First-principles data

Q: What does DFT (PBEsol) give for adsorbed N* on the (110) facet of nickel monoaluminide [Pm-3m, No. 221] (unreconstructed vicinal (5 4 -1) surface, steps along [1-11], 10.5 Å terraces, one N per 9.9 Å of step, N at the step bonded to 1 step-edge Al, 1 terrace Al, 1 step-foot Ni and 1 step-foot Al) (remark: not checked against measurements)?
A: The energy relative to its best terrace site is -0.15 eV.